HSE06 run on AlN (aluminum nitride), Al-site Pt, charge +2, spin 1/2, about Cs symmetry, nucleus: Pt with 4 N at 1.97 to 2.03 Å, part of the defect and with the most spin (remark: transition-metal guests' couplings missed their lab check; much of the isotropic part may be the PAW potential's error; the orbital term is left out, and may be large) finished: average of the three principal values of the ¹⁹⁵Pt hyperfine tensor = -850 MHz
DD-PBE0 on HSE06 geometries run on 4H-silicon carbide, Si-site Pt, 4H polytype, charge 0, spin 1, on the hexagonal site of Si, about Cs symmetry, nucleus: Pt with 4 C at 2.03 to 2.09 Å, part of the defect and with the most spin (remark: transition-metal guests' couplings missed their lab check; the ground state is unsure; much of the isotropic part may be the PAW potential's error; the orbital term is left out, and may be large) finished: average of the three principal values of the ¹⁹⁵Pt hyperfine tensor = -469 MHz